Simulation summary

PBEsol on HSE06 geometries run on 4H-carborundum, nitrogen–nitrogen defect pair (N_C–N_i), 4H polytype, charge +1, spin 1/2, on the quasi-cubic site of C, about Cs symmetry, nucleus: C with 4 Si at 1.86 to 1.89 Å, 2.83 Å from the atom with the most spin, mean of 2 alike finished: isotropic ¹³C hyperfine coupling constant = 13.2 MHz, axial component b of the carbon-13 hyperfine tensor (A∥ = a + 2b) = 2.98 MHz, spin density integrated over the atom's Voronoi cell = 0.028 electrons
DD-PBE0 on HSE06 geometries run on cubic diamond (carbon), carbon–carbon defect pair (C_i–C_i), charge -1, spin 1/2, about C1 symmetry, nucleus: C with 3 C at 1.36 to 1.43 Å, part of the defect, 2.21 Å from the atom with the most spin finished: isotropic ¹³C hyperfine coupling constant = 153 MHz, axial component b of the carbon-13 hyperfine tensor (A∥ = a + 2b) = 30.7 MHz, spin density integrated over the atom's Voronoi cell = 0.263 electrons